Calculated properties

We ran DFT-r2SCAN on magnesium antimonate (MgSb2O6) in P4_2/mnm and found that its electronic permittivity is 3.82, its ionic permittivity is 6.18, its refractive index is 1.96, its birefringence is 0.080, its reflectance below the gap is 0.105 and its electronic polarisability is 11.7 Å³ per formula unit. Experiment gives it a refractive index of 1.885 (bystromite, at 589 nm).

When C10H16CdN2O4S4 in P-1 is calculated with r2SCAN+rVV10 and r2SCAN, the strongest infrared line is 2142 cm-1, the strongest infrared line's intensity is 2445 km/mol, the total infrared intensity is 6270 km/mol and the highest polar longitudinal frequency is 3139 cm-1.